Compound & Symmetry & Case & Method & Remark & Result \\
\hline
interstitial Co in amorphous LaAlO$_{3}$ & - & E$_{F}$ = E$_{g}$/2 above the VBM & r2SCAN+rVV10 on r2SCAN geometries & not checked against measurements; a learned potential made the glass & ground-state charge state 2 e \\
monoclinic hafnium(IV) oxide & P2$_{1}$/c, no. 14 & V$_{O}$–W$_{Hf}$ pair, charge +2, spin 1, on the O site with 3 Hf at a mean 2.08 Å, about C1 symmetry, nucleus: Hf with 7 O at 2.04 to 2.35 Å, 3.48 Å from the atom with the most spin & PBEsol on HSE06 geometries & hardly checked against measurements for such a metal; the isotropic part lacks core polarization & ¹⁷⁷Hf Fermi contact hyperfine interaction 14.9 MHz; ¹⁷⁷Hf anisotropic hyperfine parameter b (A∥ = a + 2b) 0.64 MHz \\
TiN(001)/a-HfO$_{2}$/TiN(001) MIM structure & - & O atom (bonded to 2 Hf at 1.92 to 2.01 Å with an angle of 130°; 2.6 Å from the defect's centre; 4.2 Å into the amorphous HfO2 from the electrode's outer plane) at F on O's site (2.0 Å into the amorphous HfO2 from the electrode's outer plane) in a stack & PBEsol ΔSCF on r2SCAN geometries & atoms' shifts narrowly missed their lab check; one small model of the interface; the stack has a lower, rebuilt form & O 1s core-level shift (CLS) referenced to the same atom in the defect-free cell 0.18 eV; O 1s chemical shift due to initial-state effects, relative to the same atom in the defect-free system 0.13 eV; screening part of the defect-induced O 1s core-level shift (same atom, with vs. without the defect) 0.05 eV \\
AlCTa$_{2}$ & P6$_{3}$/mmc, no. 194 & rhodium diffusing by the vacancy mechanism, Al-site substitutional–vacancy pair, vacancy also on the Al site & optB86b-vdW on r2SCAN geometries & not checked against measurements; activation energies built on it missed their lab check & barrier to migration parallel to the (001) plane 0.75 eV; maximum saddle-point energy of the dopant-moving jumps, with the lowest dopant–vacancy pair as zero 0.75 eV \\
Si(001)/Si$_{4}$O$_{5}$N$_{2}$ interface & - & Si dangling bond (backed by three Si, a model of the Pb1 centre) near the interface, 1.0 Å into the Si from interface 2, total charge 0, reaction: Si-F → bare Si + F in a nearby bond & hybrid DFT (HSE06) & one path at one site in one model; the bonds that change differ from those named; may include a change elsewhere in the stack; not checked against measurements & forward activation energy 2.43 eV \\
reaction (CH3)2NNH2* → N(CH3)2* + NH2* on Ru(0001) precovered with 1.3 dmbd per nm² & - & 1.59 nm² cell, dmbd: 2,3-dimethylbutadiene & rev-vdW-DF2 & this method missed its lab check on clean surfaces' barriers; the clean surface's cell may differ in width & transition-state energy relative to that on the clean surface, both referenced to the gas phase 0.33 eV \\
H$_{2}$O$_{2}$/NH$_{3}$ oxidation of the Si-Si bond in SiH(OSiH$_{3}$)$_{2}$-SiH$_{3}$, a cluster model of the native oxide on silicon, in water & - & 3 additional explicit water molecules, 1 M preassociated etchant, stepwise oxidation & LC-ωPBE-D3(BJ)/SMD//B3LYP-D4 & this method missed its lab check; the change with temperature is unreliable; rough, as its top isn't a saddle & log10 k (Eyring, per bond, k in s⁻¹, 80 °C, 1 M preassociated etchant) -0.1 \\
4H-carborundum & - & Sc$_{Si}$–B$_{Si}$ pair, lowest-energy configuration for each charge state & hybrid DFT (HSE06) & the pair may not be bound; not checked against measurements & formation energy relative to the unstrained crystal at -1.5% hydrostatic volume strain, charge -2, Fermi energy at the valence band edge 80 meV; formation energy relative to the unstrained crystal at +1.5% hydrostatic volume strain, charge -2, Fermi energy at the valence band edge -82 meV; formation energy at -2% (001) biaxial strain relative to the unstrained crystal, charge state -2, Fermi level at the valence band maximum 128 meV; formation energy at +2% (001) biaxial strain relative to the unstrained crystal, charge state -2, Fermi level at the valence band maximum -565 meV; change in defect formation energy at -1% strain under uniaxial stress along [100] for charge state -2, most favorable orientation, Fermi level at the VBM -85 meV; change in defect formation energy at +1% strain under uniaxial stress along [100] for charge state -2, most favorable orientation, Fermi level at the VBM -151 meV \\
Ti_Si substitutional defect at the Σ11 (113) symmetric [1$\bar{1}$0]-tilt grain boundary in fluorite NiSi$_{2}$ & - & solute coverage of one atom per 0.72 nm² & RPBE & not checked against measurements; the cut leaves faces that lie above the crystal's plain ones & Rice-Wang strengthening energy per solute atom (positive = strengthening, negative = embrittling), solute in its most stable site on either fracture surface 0.89 eV \\
AlN(0001) with 75% of the surface Al atoms terminated by OH and 25% by H$_{2}$O, after adsorption of 6.0 HF/nm² & - & removal of one surface atom as NH3(g), 1.00 nm² supercell & r2SCAN+rVV10 & not checked against measurements; a rebuilt layer, which a real surface needn't reach; an upper bound; the polar slab has an unscreened field; the starting surface has a lower form & energy required for removal at the least strongly held site found, any ligands being taken from the surface 0.87 eV \\
Ta(110) with its terrace covered by 3.3 Cl per nm² & - & etch step *TaCl2 + *Cl → TaCl3(g) (the Ta is an adatom, and takes Cl from the terrace), 1.23 nm² supercell & RPBE//r2SCAN+rVV10 & not checked against measurements; a higher saddle may lie on the way; other bonds change too & activation energy 0.59 eV; reverse barrier height referenced to the adsorbed products 0.26 eV; max_(i<j) (E$_{j}$ − E$_{i}$) along the reaction path, including desorption 3.44 eV \\
O-vacancy defect near the interface of an amorphous La$_{2}$O$_{3}$ film on amorphous SiO$_{2}$ & - & 1.2 Å into the amorphous SiO2 from interface 1, total charge 0, reaction: Si-Si + H2 → Si-H + H-Si & hybrid DFT (HSE06) & one path at one site in one model; may include a change elsewhere in the stack; not checked against measurements & forward activation energy 2.20 eV; reverse energy barrier 2.67 eV; reaction energy (negative = exothermic) -0.47 eV \\
ordered Ga$_{0.25}$Al$_{0.75}$P & P$\bar{4}$3m, no. 215 & point defect Mn$_{Al}$, ordered phase of the alloy & DFT (r2SCAN) & - & net atomic charge of Mn from Bader analysis, defect charge state +1 0.99 e; net atomic charge of Mn from Bader analysis, defect charge state 0 1.02 e; net atomic charge of Mn from Bader analysis, defect charge state -1 1.01 e \\
β-Si3N4(0001) with 6.0 NH2 and 6.0 NH per nm², after adding 2.7 HCl per nm² & - & one impact of a neutral 25 eV Ar atom, incident along the normal, on a line that passes 1.67 Å from Cl 1.9 Å above the top and 1.51 Å from H 0.5 Å above the top, slab at 0 K & r2SCAN molecular dynamics & not checked against measurements; one trajectory, not a mean & final kinetic energy of the scattered Ar atom 5.70 eV; kinetic energy of reflected argon normalised to its impact energy (E/E$_{0}$) 22.8 %; exit angle of the scattered Ar from the surface normal 25 °; deflection angle of the reflected Ar from its incoming direction 155 ° \\
amorphous Ga-Zn oxide (Ga:Zn = 2:1) & - & O atom (bonded to 2 Ga and 1 Zn at 1.85 to 1.97 Å), defect-free, quenched sample 5 & DFT (r2SCAN) & such values missed their lab check; a learned potential made the glass & C_Q(¹⁷O) 5.24 MHz; EFG asymmetry parameter η 0.14 \\
an O vacancy near the interface of amorphous HfO2 on monolayer WSe2 & - & 5.2 Å into the amorphous HfO2 from interface 1, at a site bonded to 4 Hf & TASK & one site in one model; a nearby site is lower; a lower state of another sort isn't counted; a lower structure may be missing; the same calculation in HSE06 missed its lab check & CTL (+2/0) referenced to the VBM of single-layer WSe$_{2}$ 1.36 eV \\
otherwise bare InN(11$\bar{2}$0) & - & reaction H2O(g) + H* → OH* + H2(g) (exchange with a surface group; the molecule's H atom bonds to the surface group's H atom, and the rest of the molecule stays on the surface) at a surface In atom, 1.40 nm² supercell & r2SCAN+rVV10 & the saddle covers only part of the step & Bader partial charge of the reacting indium atom at the transition state 1.54 e; Bader partial charge of the reacting oxygen atom at the transition state -1.25 e \\
fluorinated ZnO(10$\bar{1}$0) surface of wurtzite, 11.9 F per nm² & - & F atom (bonded to 2 Zn of the surface; one of 3 alike) of reacted NF3 (split into NO (with O from the slab, with no bond to the surface) and 3 × F (on Zn)), adsorption density 0.75 nm⁻² & r2SCAN+rVV10 & the surface is metastable, as it has a lower form; other products may be lower & minimum adsorbate–substrate bond length d(F–Zn) 1.90 angstrom; longest F–Zn bond length to the surface 1.98 angstrom; height relative to the topmost heavy atom of the surface before adsorption -1.5 angstrom \\
single H atom bound to the Mo(110) slab already carrying 2.3 C2H5C5H4 fragments per nm² & - & supercell area of 1.75 nm² & r2SCAN+rVV10//rev-vdW-DF2 & the same calculation in rev-vdW-DF2 missed its lab check on clean surfaces; the clean surface's cell may differ in width & change in E$_{ads}$ with respect to the pristine surface (positive = less strongly bound) -0.06 eV \\
lead zirconate titanate 50/50 (Pb$_{2}$ZrTiO$_{6}$) & R3m, no. 160 & point defect Nb$_{Pb}$, Wyckoff 3a site, 9-fold coordinated by O, mean neighbour distance 2.77 Å & hybrid DFT (HSE06) & - & nearest-neighbour distance d$_{NN}$ of Nb (neighbour: O), charge 0 2.07 angstrom; Nb off-site displacement, q = 0 1.10 angstrom; nearest-neighbour distance d$_{NN}$ of Nb (neighbour: O), charge -1 2.09 angstrom; Nb off-site displacement, q = -1 1.19 angstrom \\
Ga/Y co-substituted AlN in the layered hexagonal phase, kept flat, with cation-site fractions of 4.17% and 4.17%, respectively & - & fully relaxed Al$_{44}$Ga$_{2}$Y$_{2}$N$_{48}$ supercell, one special quasi-random structure & HSE06 on r2SCAN+rVV10 geometries & not checked against measurements & energy relative to the wurtzite phase 231.9 meV per formula unit \\
amorphous In-Ga-Zn oxide (In:Ga:Zn = 2:1:3) & - & O atom (bonded to 1 In, 1 Ga and 1 Zn; 3.01 Å from the defect) at an O vacancy holding one H (charge +1; as H on metal; the missing O was bonded to 1 Ga and 2 Zn; nearest metals Ga at 1.8 Å, Zn at 1.9 Å, Zn at 2.1 Å, Zn at 2.9 Å and Ga at 3.3 Å) & HSE06 on r2SCAN geometries & such values missed their lab check; a learned potential made the glass & C_Q(¹⁷O) 3.18 MHz \\
gas-phase reaction of the precursor Rh(C$_{2}$H$_{4}$)$_{2}$(acac) with the co-reactant SiH$_{2}$Cl$_{2}$, giving RhH(SiHCl$_{2}$)(C$_{2}$H$_{4}$)$_{2}$(acac) by oxidative addition & - & acac: acetylacetonate & PW6B95-D3(BJ)//ωB97X-D3(BJ) & the same calculation in ωB97M-V missed its lab check on transition metals' reaction enthalpies; a species has a lower, rearranged form & Δ$_{r}$H(298 K) -22.8 kJ/mol \\
polar orthorhombic Hf$_{0.5}$Zr$_{0.5}$O$_{2}$ (space group 29) with cation-site Tm at 6.25% and compensating O vacancies on 1.56% of the O sublattice & - & fully relaxed, one Hf$_{15}$Zr$_{15}$Tm$_{2}$O$_{63}$ special quasirandom structure (SQS), single-domain, x_1 along the long axis and x_3 along P, with P referenced to fluorite & hybrid DFT (HSE06) & not checked against measurements & elastic constant C$_{11}$ 352 GPa; elastic constant C$_{22}$ 397 GPa; elastic constant C$_{33}$ 396 GPa; elastic constant C$_{23}$ 130 GPa; elastic constant C$_{13}$ 105 GPa; elastic constant C$_{12}$ 138 GPa \\
rutile SnO2 & P42/mnm & Co on Sn's site, neutral, 1 unpaired electron, 1e20 defects/cm³, averaged over directions & PBEsol (partly with r2SCAN force constants) + T-matrix and Boltzmann transport & the same calculation in r2SCAN missed its lab check; leaves out scattering by the defect's spin or reorientation; sensitive to a small gap between the defect's levels & lattice thermal conductivity reduction at 300 K 17 %; added lattice thermal resistivity Δ(1/κ$_{L}$) at 300 K 5.5 m K/kW \\
monoclinic gallium sesquioxide & - & V$_{O}$–Hf$_{Ga}$ pair, on a 6-coordinated Ga (⟨Ga–O⟩ = 2.00 Å) and a 4-coordinated O (⟨O–Ga⟩ = 2.01 Å), M = 1 μB (q = +2) and 0 μB (q = +1), metastable structure at q = +2, +1 & DFT (r2SCAN) & one charge is never the lowest (negative U); the pair isn't bound at some charges; the host also self-traps holes; such barriers missed their lab check, and real ones can be far lower & classical hole trapping barrier from configuration-coordinate potential energy curves, defect charge +1 before capture 0.03 eV; Marcus barrier for valence-band hole capture by the +1 charge state 0.02 eV \\
layered hexagonal (held flat) GaN with In on 16.7% of the cation sites & - & clamped to the wurtzite phase's (0001) plane at +1% biaxial strain, one quasi-random Ga40In8N48 cell & r2SCAN+rVV10 & - & mean Bader charge on Ga atoms 1.69 e; mean Bader charge on In atoms 1.65 e; mean Bader charge on N atoms -1.68 e \\
C on Ga's site with added H near the interface of Al2O3 on GaN(0001) & - & in the GaN, 3.3 Å away from interface 1 with Al$_{2}$O$_{3}$, gallium face (0001) & HISS & one site in one model; a metastable level in HSE06; the passivant doesn't stay bonded at the defect; includes a wider rearrangement of the stack; the same calculation in HSE06 missed its lab check & Fermi level position above the GaN VBM where the stable charge state changes between +3 and +2 0.42 eV \\
amorphous-phase Al$_{3}$O$_{3}$N & - & one N2 molecule & transition-state theory on r2SCAN on r2SCAN+rVV10 geometries & not checked against measurements; a learned potential made the glass; for the intact gas, which may also react with the glass; uncertain by an order of magnitude or more; a real film may be far more permeable; in some cells the gas is partly an ion, which semilocal DFT favours, or one of the path's saddles is unconfirmed, so the barrier may be too low, or a lower path may be missing & base-10 logarithm of the dilute-gas permeability P in mol/(m s Pa) at 25 °C, median across 5 cells -105.7; base-10 logarithm of the dilute-gas permeability P in mol/(m s Pa) at 200 °C, median across 5 cells -72.4; base-10 logarithm of the dilute-gas permeability P in mol/(m s Pa) at 400 °C, median across 5 cells -55.6 \\
Si(111), with one CH3 on each top Si atom & - & one impact of a neutral 50 eV Ar atom, incident along the normal, on a line that passes 1.03 Å from H 2.3 Å above the top and 1.30 Å from H 2.3 Å above the top, slab at 0 K, at the moment of the greatest force on the projectile & r2SCAN+rVV10 on r2SCAN geometries & not checked against measurements; one trajectory, not a mean & potential energy V (zero for the slab at rest with the projectile far away) 28.05 eV \\
exchange reaction RuH(O)F$_{3}$(g) + AlH$_{3}$(g) → RuH$_{2}$(O)F$_{2}$(g) + AlH$_{2}$F(g) & - & - & CCSD(T)//ωB97X-D3(BJ) & not checked against measurements; a species has a lower, rearranged form & Δ$_{r}$H(298 K) -233.5 kJ/mol \\
initial complex of WHCl$_{4}$ with BH$_{3}$ on the gas-phase ligand-exchange pathway to WH$_{2}$Cl$_{3}$ + BH$_{2}$Cl & - & doublet spin state & ωB97X-V & - & W–Cl distance (bond broken in the reaction) 2.30 angstrom; MBO of the W–Cl bond that breaks in the reaction 1.16; B–H distance (bond broken in the reaction) 1.31 angstrom; MBO of the B–H bond that breaks in the reaction 0.51; separation of the tungsten and hydrogen atoms between which the reaction forms a bond 1.86 angstrom; W–H Mayer BO (bond made in the reaction) 0.41 \\